| formula | case | functional | remark | result |
|---|---|---|---|---|
| gaseous WF4(NEt2) | name: (diethylamido)tetrafluorotungsten | ωB97M-V//ωB97X-D3(BJ) | not checked against measurements | adiabatic electron affinity 1.50 eV |
| gaseous BMe(AsH3) | name: (arsine)(methyl)boron | CCSD(T)//ωB97X-D3(BJ) | not checked against measurements; a ground state's spin is unsure; the ion is at best metastable | adiabatic electron affinity 0.13 eV |
| gaseous GePhCl2 | name: dichloro(phenyl)germanium | ωB97M-V//ωB97X-D3(BJ) | not checked against measurements | adiabatic electron affinity 3.08 eV |
| gaseous CH3CCl(CH2)CH3 | - | ωB97M-V//ωB97X-D3(BJ) | not checked against measurements | EA (adiabatic, anion made up of loosely associated fragments) 3.09 eV |
| gaseous Si(NHSiMe3) | name: (trimethylsilylamido)silicon | CCSD(T)//ωB97X-D3(BJ) | not checked against measurements; a ground state's spin is unsure | adiabatic electron affinity 0.35 eV; anion VDE 0.51 eV |
| gaseous SnCpCl2 | name: dichloro(cyclopentadienyl)tin | ωB97M-V//ωB97X-D3(BJ) | not checked against measurements | AEA with rearrangement upon electron attachment 3.76 eV |
| gaseous ZrCp(NH2) | name: amido(cyclopentadienyl)zirconium | CCSD(T)//ωB97X-D3(BJ) | not checked against measurements; a ground state's spin is unsure; spin-contaminated | adiabatic electron affinity 0.50 eV; anion VDE 0.49 eV |
| gaseous IrCp(CO)(CNMe) | name: carbonyl(cyclopentadienyl)(methyl isocyanide)iridium | B2GP-PLYP-D3(BJ)//ωB97X-D3(BJ) | not checked against measurements; the ion is at best metastable; a dipole-bound anion wouldn't show in this basis | adiabatic electron affinity -0.10 eV |
| gaseous Mg(EtCp)2 | name: bis(ethylcyclopentadienyl)magnesium | PBE0-D3(BJ)//ωB97X-D3(BJ) | not checked against measurements; the ion is at best metastable | adiabatic electron affinity -0.25 eV; anion VDE 0.97 eV |
| gaseous Ru(allyl)(CO) | name: (allyl)(carbonyl)ruthenium | PBE0-D3(BJ)//ωB97X-D3(BJ) | not checked against measurements; a ground state's spin is unsure | adiabatic electron affinity 0.94 eV; anion VDE 1.11 eV |
| gaseous Se(vinyl)2 | name: divinylselenium | ωB97M-V//ωB97X-D3(BJ) | not checked against measurements; the ion is at best metastable | adiabatic electron affinity -0.73 eV; anion VDE 0.99 eV |
| gaseous Hf(MeCp) | name: (methylcyclopentadienyl)hafnium | B2GP-PLYP-D3(BJ)//ωB97X-D3(BJ) | not checked against measurements; spin-contaminated; a ground state's spin is unsure; more diffuse functions might bind the anion more | adiabatic electron affinity 0.28 eV |
| gaseous SOF4 | name: thionyl tetrafluoride | B2GP-PLYP-D3(BJ)//ωB97X-D3(BJ) | - | adiabatic electron affinity 2.43 eV |
| gaseous Si(CF3)2 | name: bis(trifluoromethyl)silicon | ωB97M-V//ωB97X-D3(BJ) | - | adiabatic electron affinity 2.27 eV |
| gaseous SiF3 | name: silicon trifluoride | r²SCAN-D4//ωB97X-D3(BJ) | this method's mean absolute error is over its lab check's limit | adiabatic electron affinity 2.16 eV |
| gaseous CF3CH2I | name: 1,1,1-trifluoro-2-iodoethane | B2GP-PLYP-D3(BJ)//ωB97X-D3(BJ) | not checked against measurements | adiabatic electron affinity 1.08 eV; anion VDE 2.86 eV |
| gaseous InCl2(OMe2) | name: dichloro(dimethyl ether)indium | ωB97M-V//ωB97X-D3(BJ) | not checked against measurements | adiabatic electron affinity 2.84 eV |
| gaseous BCl2(NHtBu) | name: (tert-butylamino)dichloroborane | r²SCAN-D4//ωB97X-D3(BJ) | not checked against measurements; the ion is at best metastable; a dipole-bound anion wouldn't show in this basis | adiabatic electron affinity -0.39 eV |
| gaseous nOctSH | name: 1-octanethiol | r²SCAN-D4//ωB97X-D3(BJ) | not checked against measurements; the ion is at best metastable | EA (adiabatic, anion made up of loosely associated fragments) -0.31 eV; negative-ion vertical detachment energy (ion made up of loosely held fragments) 2.58 eV |
| gaseous HSCH | - | ωB97M-V//ωB97X-D3(BJ) | not checked against measurements | adiabatic electron affinity 0.36 eV |
| gaseous S(NEtMe) | name: (ethylmethylamido)sulfur | ωB97M-V//ωB97X-D3(BJ) | not checked against measurements | adiabatic electron affinity 1.21 eV |
| gaseous CF2ClBr | name: bromochlorodifluoromethane | B2GP-PLYP-D3(BJ)//ωB97X-D3(BJ) | not checked against measurements | adiabatic electron affinity 1.09 eV |
| gaseous GeCl2(OCH2CF3) | name: dichloro(2,2,2-trifluoroethoxo)germanium | ωB97M-V//ωB97X-D3(BJ) | not checked against measurements | adiabatic electron affinity 3.96 eV |
| gaseous C6H5I | name: iodobenzene | CCSD(T)//ωB97X-D3(BJ) | not checked against measurements | adiabatic electron affinity 0.40 eV; anion VDE 1.86 eV |
| gaseous CoS | name: cobalt monosulfide | ωB97M-V//ωB97X-D3(BJ) | not checked against measurements; a ground state's spin is unsure | adiabatic electron affinity 1.63 eV; anion VDE 1.72 eV |
| gaseous WOCl3(NCMe) | name: (acetonitrile)trichlorooxotungsten | ωB97M-V//ωB97X-D3(BJ) | not checked against measurements; a ground state's spin is unsure | adiabatic electron affinity 1.81 eV |
| gaseous AcOtBu | name: tert-butyl acetate | B2GP-PLYP-D3(BJ)//ωB97X-D3(BJ) | not checked against measurements; the ion is at best metastable | EA (adiabatic, anion made up of loosely associated fragments) -0.15 eV; negative-ion vertical detachment energy (ion made up of loosely held fragments) 3.01 eV |
| gaseous TiCp(NMe2) | name: (cyclopentadienyl)(dimethylamido)titanium | PBE0-D3(BJ)//ωB97X-D3(BJ) | not checked against measurements; a ground state's spin is unsure; more diffuse functions might bind the anion more | adiabatic electron affinity 0.22 eV; anion VDE 0.29 eV |
| gaseous CHF2O | name: difluoromethoxy radical | ωB97M-V//ωB97X-D3(BJ) | - | adiabatic electron affinity 3.68 eV |
| gaseous W(N2) | name: (dinitrogen)tungsten | ωB97M-V//ωB97X-D3(BJ) | not checked against measurements; a ground state's spin is unsure; spin-contaminated | adiabatic electron affinity 0.78 eV; anion VDE 0.88 eV |
| gaseous Si2H4 | name: disilene | PBE0-D3(BJ)//ωB97X-D3(BJ) | this method's mean absolute error is over its lab check's limit | adiabatic electron affinity 1.34 eV |
| gaseous Si(OMe)2(StBu) | name: (tert-butanethiolato)dimethoxosilicon | ωB97M-V//ωB97X-D3(BJ) | not checked against measurements | adiabatic electron affinity 1.87 eV |